Calculated properties

r2SCAN gives crystalline InAlP$_{2}$ (P-4m2) with 6.8×10²⁰ cm⁻³ of Be impurities at 6.25% In-site occupancy (ordered alloy, periodically repeated neutral dopants, lattice constants fixed at the undoped r2SCAN values, no SOC) (remark: not checked against measurements) a distance of E$_{F}$ below the VB edge of 0.198 eV and a depth of the Fermi level below the CBM of 2.135 eV. HSE06 predicts that an interstitial copper atom next to a gallium-on-silicon substitution in quartz (silica) (space group P3$_{2}$21) (charge -1, spin 1/2, about C1 symmetry, nucleus: O with 1 Si at 1.60 Å, 1 Ga at 1.85 Å and 1 Cu at 1.96 Å, 1.96 Å from the atom with the most spin) (remark: this charge is never the stable one) has a ¹⁷O Fermi contact term of -42.1 MHz, an anisotropic part b of the ¹⁷O hyperfine interaction (A∥ = a$_{iso}$ + 2b) of -3.76 MHz, a local spin population from Voronoi analysis of 0.025 electrons, a N$_{s}$↑ − N$_{s}$↓ in the atom's PAW sphere of 0.005 electrons and a N$_{p}$↑ − N$_{p}$↓ in the atom's PAW sphere of 0.015 electrons. RPBE//rev-vdW-DF2 predicts that the reaction Co(CO)3(NO)* → Co(CO)3* + NO* on Si-terminated CoSi2(111) precovered with 5.4 Co per nm² (1.12 nm² cell) (remark: the clean surface's value is doubtful; it binds differently on the clean surface) has a coverage-induced shift of the transition-state energy from its clean-surface value, both relative to the gas phase of -1.71 eV. LDA on r2SCAN+rVV10 geometries gives a freestanding Hf$_{0.5}$Zr$_{0.5}$O$_{2}$ membrane with (111) faces and 6 cation layers, derived from the polar oIII polymorph (Pca2_1) (polar axis c, Hf and Zr in alternate planes, with 1 × (OH⁻ added on the positive face and H⁺ added on the negative face), doped with 1 Sr for Hf and 1 O vacancy per 45 Å² cell, dopants in the outermost cation layer at the polarization's negative face) (remark: not checked against measurements; includes a lasting rearrangement of the host) a solution energy relative to rock-salt SrO and monoclinic HfO$_{2}$ of -1.469 eV per Sr. PBEsol ΔSCF on r2SCAN+rVV10 geometries predicts that a surface Ge atom (bonded to 3 Ge, and to Si of the adsorbate; level with the adsorbate-free surface's top heavy atom) beside the adsorbed product of the step Ge-H* + SiH3(NiPr2) → Ge-SiH3* + HNiPr2 on Ge(100)-(2×1), with one H on each dimer atom (coverage 0.78 per nm²) (remark: its lab check passed, but had no case like this; a 3p hole stands in for the 3d one; the product may have lower forms) has a Ge 3d5/2 BE (vs. E$_{vac}$ of the adsorbate-free surface, one-point calibration to experiment) of 33.70 eV and a Ge 3d5/2 core-level shift with respect to the substrate line of -0.01 eV. HSE06 predicts that a bismuth-on-tellurium substitution in zincblende cadmium telluride (remark: not checked against measurements) has a 0–0 transition energy for electron capture starting from charge state 0 of 0.98 eV, a Franck–Condon shift for electron capture at charge 0 of 0.32 eV, a mean phonon energy E$_{ph}$ for capture of an electron by the 0 charge state of 15 meV, a lower bound on the HR factor for electron capture at charge 0 of 21.6, a classical electron capture barrier ΔE$_{b}$ (initial charge 0) of 0.33 eV and an emission peak energy for radiative electron capture in charge state 0 of 0.66 eV. r2SCAN predicts that interstitial O near the interface of amorphous HfO2 on amorphous InGa3Zn2O8 (0.7 Å into the amorphous HfO2 from interface 1, bonded to 2 O at charge +2, bonded to 2 Hf + 2 Zn at charge -2, Fermi level at the VBM of amorphous InGa3Zn2O8, against O2 molecules) (remark: one site in one model; includes a wider rearrangement of the stack; not checked against measurements) has a ΔH$_{f}$ (q = -1) of 1.95 eV and a ΔH$_{f}$ (q = -2) of 2.73 eV. r2SCAN gives He migration by the interstitial mechanism in TiAl (space group P4/mmm) (at the highest saddle for diffusion in three dimensions, He next to 1 Ti and 2 Al) (remark: run without spin, though r2SCAN would give the crystal moments; rough, from a coarse k-mesh) a defect relaxation volume of 9.3 Å^3. HISS predicts that B on C's site next to a vacancy of C in 4H-SiC (space group P63mc) (on the quasi-cubic site of C and the quasi-cubic site of C, net spin 1 μB at charge 0 and 0 μB at charge -1) (remark: from an extrapolated curve; such barriers missed their lab check, and real ones can be far lower) has a classical hole capture barrier at charge -1 from the configuration coordinate diagram of 1.21 eV. r2SCAN+rVV10 predicts that the reaction Mn* + Cl* + HCOOH(g) → Mn(HCOO)* + HCl(g) at a top Mn atom (originally bonded to 5 Cl) on MnCl2(10-14) (1.58 nm² cell) (remark: not checked against measurements) has an energy of reaction for ligand uptake of 0.12 eV. DD-PBE0 on HSE06 geometries gives an interstitial hydrogen atom next to a cadmium-on-gallium substitution in zincblende gallium phosphide (space group F$\bar{4}$3m) (charge -1, spin 1/2, about C3v symmetry, nucleus: Cd with 4 P at 2.50 to 2.68 Å, part of the defect, 4.18 Å from the atom with the most spin) (remark: this charge is never the stable one) a local spin population from Voronoi analysis of 0.158 electrons. HSE06 gives an O vacancy near the interface of SiO2 on Ge(001) (0.4 Å into the Ge from interface 2, at a site bonded to 2 Ge) (remark: one site in one model; shallow levels aren't counted) a defect charge stable across the Ge bandgap of 0.00 e. r2SCAN+rVV10 predicts that the etch step (*Si)SiCl3 + *Ge-Cl → *Si-*Ge + SiCl4(g), where the two that stay were already bonded before the step (SiCl4 leaving, with a neighbour's Cl; once the site has reacted with 2 Cl2) on chlorine-passivated Si$_{0.5}$Ge$_{0.5}$(100)-2×1 surface with a single Cl bonded to every dimer atom (before its 2.46 Å bond breaks, the reacting Si has bonded neighbors Cl at 2.05, 2.05, 2.06 Å and Si at 2.46 Å, simulation cell area 1.22 nm²) (remark: includes the strain of a crowded layer; may include the relief of strain in an etched pit; one random arrangement of the alloy) has a dipole moment change Δμ$_{z}$ per cell (z pointing out of the surface, after minus before the step, any volatile product removed) of 0.03 e Å. r2SCAN gives anatase TiO$_{2}$ (I41/amd) with a 3.12% H fraction on the O sublattice (1.8×10²¹ cm⁻³) (periodically repeated neutral dopants, lattice constants fixed at the undoped r2SCAN values, no SOC) (remark: the same calculation in HSE06 missed its lab check) a m*$_{opt}$ (electrons) of 1.28 m0 and an unscreened plasma energy ħω_p of 1.40 eV. HSE06 predicts that an interstitial hydrogen atom next to a silver-on-zinc substitution in zincite (zinc oxide) (most favourable atomic arrangement for each defect charge) (remark: not checked against measurements) has an E(0/+) - E$_{VBM}$ of 0.59 eV, a pressure coefficient of ε(+1/0) − E$_{V}$ of -2 meV/GPa and a pressure dependence of the (+1/0) level depth below E$_{C}$, d(E$_{C}$ − E$_{T}$)/dP of 19 meV/GPa. DD-RSH-CAM gives a selenium-on-oxygen substitution in cubic dysprosium oxide (remark: an unsure finite-size correction; the carriers may be the host's own; a charge may not be stable; the host's gap may be too wide; 4f levels left out) an E(4+/6+) - E$_{VBM}$ of 1.53 eV and an E$_{CBM}$ - E(4+/6+) of 5.20 eV.